With rev-vdW-DF2, we obtain for orthorhombic sulphur (S) (Pnnm) (1.5 GPa) a calculated energy band gap of 1.60 eV. Experiment gives S (Fddd) at ambient pressure a band gap of 2.6 eV (300 K).
With HSE06, we obtain for orthorhombic AlIn5P5Sb (Pmm2) (under uniaxial strain of -1% in the [100] direction) a calculated energy band gap of 0.90 eV.
With DD-RSH-CAM, we obtain for monoclinic CH3F (P21/c) (4 GPa) (remark: doubtful: the cells may differ in a second way, such as a distortion that only some of them made, so their differences needn't come from the stated change) a calculated energy band gap of 12.72 eV.
With PBEsol, we obtain for higher manganese silicide Mn4Si7 (under uniaxial strain of +1.6% in the [001] direction) a calculated energy band gap of 0.78 eV. Measurements on unstrained Mn4Si7 (P-4c2) find a band gap of 0.6 eV (from intrinsic conduction above 500 C, compositions MnSi1.73 to MnSi1.75).
With HSE06, we obtain for tetragonal MnOF (P41212) (remark: not the ground state) a calculated energy band gap of 2.16 eV.
Calculations on chalcopyrite copper aluminum sulfide (+2.25% shear, axes [100] and [001]) with PBEsol+D3(BJ) yield a calculated energy band gap of 1.99 eV. Measurements on unstrained CuAlS2 (chalcopyrite, I-42d) find a band gap of 3.49 eV (300 K, direct, electroreflectance).
With HSE06, we obtain for orthorhombic copper zinc tin sulfide (Cu2ZnSnS4) (Pmn21) a calculated energy band gap of 1.39 eV.
With PBEsol, we obtain for orthorhombic In2TeSe (Fmmm) ((010) in-plane biaxial strain of -1.5%) a calculated energy band gap of 0.00 eV.